1. Mg3Rh2NiIn3 (space group P-62m), (10-10) surface, 13.1 Å film: GAM (remark: doubtful: it includes the strain energy of another functional's geometry) specific surface energy 1.29 J/m²